{"compound": "tetragonal tungsten digermanide (WGe₂)", "space_group": "No. 139", "method": "PET-OMAD-S (machine-learned potential)", "average volume per atom [Å3/atom]": 14.9}
{"compound": "orthorhombic Sb₂SSe₂", "space_group": "No. 58", "method": "r2SCAN", "E_form [eV atom⁻¹]": -0.21}
{"compound": "triclinic NaAuHPS₄", "space_group": "No. 1", "method": "SevenNet-l3i5 (machine-learned potential)", "bulk modulus [GPa]": 6}
{"compound": "Y2PbSnO6", "space_group": "R-3", "method": "PET-MAD-S 1.6 (machine-learned potential)", "lowest ω_opt(Γ) (< 0 if imaginary) [cm^-1]": 71.27, "direction-averaged lattice contribution to the thermal conductivity at 300 K [W m⁻¹ K⁻¹]": 3.050, "300 K lattice thermal conductivity (LTC) transverse to the c axis [W m⁻¹ K⁻¹]": 3.027, "c-axis lattice thermal conductivity at 300 K [W m⁻¹ K⁻¹]": 3.096, "isotropic average of the lattice thermal conductivity tensor at 300 K in the absence of isotopic disorder [W m⁻¹ K⁻¹]": 3.054}
{"compound": "Mo2GaC MAX phase", "space_group": "P63/mmc", "system": "-1% uniaxial strain along [1-100]", "method": "LDA", "density of states N(E) averaged over approximately EF ± 0.2 eV [states/eV per atom]": 0.566}
{"compound": "beta-magnesium silver antimonide", "system": "+1.5% biaxial strain in the (100) plane", "method": "r2SCAN", "density of states N(E) averaged over approximately EF ± 0.2 eV [states/eV per atom]": 0.114, "strain energy per atom [meV/atom]": 3.653, "average in-plane stress (tensile positive) [GPa]": 1.628}
{"compound": "rhombohedral Ba₃Sc₄O₉", "space_group": "No. 148", "method": "vdW-DF-C09", "average volume per atom [Å3/atom]": 14.2}
{"compound": "Pb4SnSe2Te3", "space_group": "R3m", "system": "-3% biaxial strain in the (0001) plane", "method": "PBEsol", "calculated electronic band gap [eV]": 0.00}
{"compound": "L21 ScCu₂In", "method": "LDA", "density of states N(E) averaged over approximately EF ± 0.2 eV [states/eV per atom]": 0.352, "mean carrier speed at the Fermi energy [10⁵ m/s]": 6.020}
{"compound": "rhombohedral YZrAs₂", "space_group": "No. 166", "method": "r2SCAN", "ρ_calc [g/cc]": 6.163, "nearest-neighbor distance averaged over all atoms [Å]": 2.786, "unit-cell edge length a [Å]": 3.962, "c-axis length [Å]": 19.62, "average distance from the As site to its 6 nearest neighbors [Å]": 2.813}
{"compound": "monoclinic YLu₃C₂F₄", "space_group": "No. 8", "method": "HSE06", "calculated direct band gap [eV]": 1.897}
{"compound": "quaternary Heusler MnCoNiSn", "space_group": "F-43m", "system": "-1% biaxial strain in the (001) plane", "method": "MACE-MPA-0 (machine-learned potential)", "strain energy per atom [meV/atom]": 0.798, "average in-plane stress (tensile positive) [GPa]": -0.894}
{"compound": "rhombohedral HgZrF₆", "space_group": "No. 148", "method": "PBEsol", "εs": 7.9}
{"compound": "rhombohedral CoPt₃", "space_group": "No. 166", "method": "PET-OMat-S (machine-learned potential)", "remark": "without LO-TO splitting", "highest Γ-point phonon frequency [cm^-1]": 251}
{"compound": "hexagonal GaAlS₂", "space_group": "No. 187", "method": "LDA", "bulk modulus [GPa]": 35}
{"compound": "monoclinic La₄Si₃GeO₁₄", "space_group": "No. 6", "system": "on the lattice of Y4Si3GeO14", "method": "HSE06", "calculated electronic band gap [eV]": 6.40}
{"compound": "Ba3Mn2O5", "space_group": "Immm", "system": "on the lattice of Ba3Cu2O5", "method": "HISS", "net spin moment [Bohr magnetons per atom]": 0.73}
{"compound": "monoclinic Mn₆Se₄TeS", "space_group": "No. 8", "method": "PBEsol", "density of states N(E) averaged over approximately EF ± 0.4 eV [states/eV per atom]": 0.530, "DOS spin polarization near EF [%]": -39.62, "highest spin magnetic moment among all atomic sites [μB]": 4.086}
{"compound": "triclinic Bi₂Sb₄O₈S", "space_group": "No. 2", "method": "AM05", "remark": "doubtful: it includes the strain energy of another functional's geometry", "energy of mixing ΔE_mix (reference states: Bi₆O₈S and Sb₆O₈S, both in space group R3̄) [meV/atom]": -3.970}
{"compound": "rhombohedral BaSrAgGe", "space_group": "No. 160", "method": "PBEsol", "remark": "without LO-TO splitting", "highest Γ-point phonon frequency [cm^-1]": 172}
{"compound": "triclinic AuCuInGaTe₂Se₂", "space_group": "No. 1", "method": "PBE0", "energy of mixing ΔE_mix (reference states: AuCuInGaTe₄ and AuCuInGaSe₄, both in space group I4̄) [meV/atom]": 10.19}
{"compound": "rhombohedral SbInF₆", "space_group": "No. 148", "method": "r2SCAN0+SOC", "average volume per atom [Å3/atom]": 17.3}
{"compound": "rhombohedral Cs₂Na₂HgP₂", "space_group": "No. 166", "method": "PBEsol", "average volume per atom [Å3/atom]": 34.7}
{"compound": "monoclinic Ba₃Sr₃S₂Se₄", "space_group": "No. 5", "method": "HISS", "average volume per atom [Å3/atom]": 32.3}
{"compound": "orthorhombic BaAl₂Se₄", "space_group": "No. 66", "method": "r2SCAN", "ρ_calc [g/cc]": 4.112, "nearest-neighbor distance averaged over all atoms [Å]": 2.535, "unit-cell edge length a [Å]": 6.213, "lattice parameter b [Å]": 11.46, "c-axis length [Å]": 11.50, "average bond length from Al to its 4 closest atoms [Å]": 2.402, "measured": "BaAl2Se4 (P4/nnc): density 4.18 g/cm³ (directly measured density)"}
{"compound": "trigonal BaCo₂F₆", "space_group": "No. 162", "method": "r2SCAN", "lowest ω_opt(Γ) (< 0 if imaginary) [cm^-1]": 70.98}
{"compound": "orthorhombic Al₅As₃Sb₂", "space_group": "No. 44", "system": "+3% biaxial strain in the (001) plane", "method": "TM", "average volume per atom [Å3/atom]": 25.6}
{"compound": "L12 TiCo3", "space_group": "Pm-3m", "system": "-1.2% biaxial strain in the (111) plane", "method": "PBEsol", "density of states N(E) averaged over approximately EF ± 0.2 eV [states/eV per atom]": 1.318, "mean carrier speed at the Fermi energy [10⁵ m/s]": 2.444, "DOS spin polarization near EF [%]": -17.00, "highest spin magnetic moment among all atomic sites [μB]": 0.167}
{"compound": "PtCu3", "space_group": "Pm-3m", "system": "+2% uniaxial strain along [110]", "method": "PET-OMAD-S (machine-learned potential)", "average volume per atom [Å3/atom]": 12.4}
{"compound": "chalcopyrite CuBSe₂", "space_group": "No. 122", "system": "-1.5% uniaxial strain along [001]", "method": "PBEsol+D3", "average volume per atom [Å3/atom]": 16.5}
{"compound": "cubic Ba₃NF₃", "space_group": "No. 221", "method": "PBEsol", "remark": "doubtful", "direction-averaged optical dielectric constant": 5.275, "directionally averaged long-wavelength refractive index": 2.297}
{"compound": "tetragonal YScZn₆", "space_group": "No. 123", "method": "revTPSS", "E_form [eV atom⁻¹]": -0.29}